- wurtzite AlN [P63mc], Fe on Al's site, charge +1, spin 2, about C3v symmetry, nucleus: Al with 4 N at 1.87 to 1.90 Å, 3.14 Å from the atom with the most spin, mean of 6 alike: HSE (remark: the isotropic part lacks core polarization) ²⁷Al principal hyperfine constant A_ii (smallest in magnitude) 3.06 MHz, intermediate-magnitude principal component of A(²⁷Al) 3.49 MHz, largest-magnitude principal component of A(²⁷Al) 5.85 MHz